rutile TiO2, palladium incorporated on the titanium sublattice, charge +1, spin 1/2, about C1 symmetry, nucleus: Ti with 6 O at 1.89 to 2.04 Å, 4.57 Å from the atom with the most spin
functional: r2SCAN on HSE06 geometries
remark: hardly checked against measurements for such a metal; a lower, rearranged state exists; in a test radical the isotropic part was over 25% off the all-electron value
A_iso(⁴⁷Ti): -0.28 MHz
⁴⁷Ti anisotropic hyperfine coupling b (A∥ = a + 2b): -0.12 MHz

tetragonal SrTiO3 in I4/mcm, Tc on Ti's site, charge -1, spin 1, about C2h symmetry, nucleus: Ti with 6 O at 1.87 to 2.00 Å, 3.88 Å from the atom with the most spin, mean of 2 alike
functional: r2SCAN on HSE06 geometries
remark: hardly checked against measurements for such a metal; some of the distortion may be the host's own; in a test radical the isotropic part was over 25% off the all-electron value
A_iso(⁴⁷Ti): 0.34 MHz
⁴⁷Ti anisotropic hyperfine coupling b (A∥ = a + 2b): -0.53 MHz

4H-SiC in #186, magnesium incorporated on the silicon sublattice adjacent to titanium incorporated on the silicon sublattice, 4H polytype, charge -1, spin 1/2, on the quasi-cubic site of Si and the quasi-cubic site of Si, about C1 symmetry, nucleus: Ti with 4 C at 1.92 to 2.03 Å, part of the defect, 4.97 Å from the atom with the most spin
functional: DD-PBE0 on HSE06 geometries
remark: transition-metal guests' couplings missed their lab check; much of the isotropic part may be the PAW potential's error; the orbital term is left out, and may be large
A_iso(⁴⁷Ti): 1.13 MHz

wurtzite AlN in #186, hafnium incorporated on the aluminum sublattice adjacent to titanium incorporated on the aluminum sublattice, charge -1, spin 3/2, about C1 symmetry, nucleus: Ti with 4 N at 2.07 to 2.18 Å, part of the defect and with the most spin
functional: hybrid DFT (HSE06)
remark: transition-metal guests' couplings missed their lab check; the ground state is unsure; much of the isotropic part may be the PAW potential's error; the orbital term is left out, and may be large
A_iso(⁴⁷Ti): 4.44 MHz

m-HfO2, aluminum incorporated on the hafnium sublattice adjacent to titanium incorporated on the hafnium sublattice, charge 0, spin 1/2, about C1 symmetry, nucleus: Ti with 7 O at 1.89 to 2.31 Å, part of the defect, 2.24 Å from the atom with the most spin
functional: PBEsol on HSE06 geometries
remark: transition-metal guests' couplings missed their lab check; a lower, rearranged state exists
A_iso(⁴⁷Ti): 2.03 MHz
⁴⁷Ti anisotropic hyperfine coupling b (A∥ = a + 2b): -0.11 MHz

MgO (magnesium oxide) in #225, aluminum incorporated on the magnesium sublattice adjacent to titanium incorporated on the magnesium sublattice, charge 0, spin 3/2, about C2v symmetry, nucleus: Ti with 6 O at 2.23 to 2.24 Å, part of the defect and with the most spin
functional: r2SCAN on HSE06 geometries
remark: transition-metal guests' couplings missed their lab check; much of the isotropic part may be the PAW potential's error; the orbital term is left out, and may be large; in a test radical the isotropic part was over 25% off the all-electron value
A_iso(⁴⁷Ti): 7.70 MHz

monoclinic ZrO2, titanium incorporated on the zirconium sublattice adjacent to a native oxygen interstitial, charge -1, spin 1/2, about C1 symmetry, nucleus: Ti with 7 O at 1.84 to 2.61 Å, part of the defect, 3.64 Å from the atom with the most spin
functional: DD-PBE0 on HSE06 geometries
remark: transition-metal guests' couplings missed their lab check; this charge is never the stable one
A_iso(⁴⁷Ti): -0.14 MHz
⁴⁷Ti anisotropic hyperfine coupling b (A∥ = a + 2b): -0.07 MHz

HfZrO4 (hafnium zirconium oxide) in #7, aluminum incorporated on the zirconium sublattice adjacent to titanium incorporated on the hafnium sublattice, polar orthorhombic phase, Hf and Zr in alternate (001) planes, charge 0, spin 1/2, about C1 symmetry, nucleus: Ti with 7 O at 1.89 to 2.60 Å, part of the defect, 3.21 Å from the atom with the most spin
functional: r2SCAN on HSE06 geometries
remark: transition-metal guests' couplings missed their lab check; a lower, rearranged state exists; in a test radical the isotropic part was over 25% off the all-electron value
A_iso(⁴⁷Ti): 0.47 MHz
⁴⁷Ti anisotropic hyperfine coupling b (A∥ = a + 2b): -0.16 MHz